Computed values

When the (0001) surface of hexagonal-diamond Ge (P63/mmc) (10.1 Å film, hydrogen-capped) is calculated with rSCAN, the conduction band minimum below the vacuum level is 4.22 eV.

When an atomically thin sheet of BP (boron phosphide) (P63/mmc) (1 layer) is calculated with rev-vdW-DF2, the conduction band minimum below the vacuum level is 4.32 eV.